Computed values

- tetragonal Ag-Zn-Sn compound Ag2ZnSn (P4/mmm): DFT (r2SCAN) free-carrier plasma energy without interband screening 8.48 eV, minimum Drude plasma frequency over polarization directions 8.26 eV, lowest-energy plasmon 10.84 eV, localized surface plasmon resonance quality factor −ε_1/ε_2 at 633 nm 0.96, opaque-surface solar absorptance α_sol 21 %, light transmittance τ_v of a 10 nm layer 22 %
- Pb(PF6)F (P-1): r2SCAN+rVV10 2p orbital population per F atom (occupied states) 5.5, F 2p-band center vs. VBM (occupied states) -3.03 eV
- tetragonal lanthanum iron rhodium silicide (LaFeRhSi2) (I-4m2): DFT (r2SCAN) Drude plasma energy ħΩ_p 2.49 eV, RMS Fermi velocity 2.66 ×10⁵ m/s, ρ_0 × λ 23.2 ×10⁻¹⁶ Ω m², ħω_p,min 2.24 eV, largest principal plasma frequency 2.91 eV, resistivity × MFP along the best axis 18.3 ×10⁻¹⁶ Ω m²
- tetragonal Cu-Au-Zn compound Cu4AuZn4 (I4/mmm): DFT (r2SCAN) Drude plasma energy ħΩ_p 8.56 eV, RMS Fermi velocity 11.5 ×10⁵ m/s, ρ_0 × λ 8.03 ×10⁻¹⁶ Ω m²
- orthorhombic strontium uranium oxide (SrUO4) (Pbcm): DFT (r2SCAN) CBM effective mass 30.00 m₀
- Po2Se (P63mc): r2SCAN+rVV10 effective mass of conduction electrons within the a–b plane 0.098 m₀, electron mass parallel to the c-axis 0.16 m₀
- monoclinic Ca-Mg-Rh-Sn compound Ca2MgRh2Sn3 (Cm): DFT (r2SCAN) avg. Bader charge (Ca) 1.37 e, avg. Bader charge (Mg) 1.43 e, avg. Bader charge (Rh) -1.57 e, avg. Bader charge (Sn) -0.34 e
- rhombohedral bismuth hafnium telluride (BiHfTe) (R-3m): r2SCAN+rVV10 L* value 76, CIE a* 2, CIELAB b* 4, C* 5